DFT results

ScGe (Cmcm) (+3% shear strain between [001] and [100]) was studied in DFT (r2SCAN), where its lowest Γ-point phonon frequency excluding acoustic modes (imaginary reported as negative) equals 115.2 cm^-1.